* ScGaAl2N4 (space group P-42m), (001)-plane biaxial strain: -1.6%: DFT-PBEsol mean atomic volume 11.5 Å³/atom
* SiSn (space group P-3m1): DFT-PBEsol mean atomic volume 26.5 Å³/atom